DFT results

Q: What does harmonic transition-state theory on rev-vdW-DF2 give for the dissociation of CNC(CH2)NC* into CH2CNC* and CN* on the Ru(0001) surface precovered with CN at 3.9 nm⁻² (1.02 nm² cell) (remark: this method missed its lab check on clean surfaces' barriers; the layer rearranges into a higher form than its reference, and a lower one may exist)?
A: The log10 of the forward rate coefficient in s⁻¹ at 200 °C is 2.2, the log10 of the forward rate coefficient in s⁻¹ at 300 °C is 4.3, the log10 of the forward rate coefficient in s⁻¹ at 400 °C is 5.7 and the log₁₀(k_−1/s⁻¹), reverse step, per site with θ = 1 for each reacting adsorbate, T = 300 °C is 8.0.

Task: estimate the harmonic transition-state theory on optB88-vdW//rev-vdW-DF2 result for Ti(N(CH3)2)* → Ti* + N(CH3)2* on Ti5Si3(0001) (mixed Si/Ti termination) (remark: the same calculation in rev-vdW-DF2 missed its lab check on barriers; the program warned about an electronic state).
Answer: log10 of the forward rate coefficient in s⁻¹ at 200 °C 6.0, log10 of the forward rate coefficient in s⁻¹ at 300 °C 7.2, log10 of the forward rate coefficient in s⁻¹ at 400 °C 8.1 and log₁₀(k_−1/s⁻¹), reverse step, per site with θ = 1 for each reacting adsorbate, T = 300 °C 7.8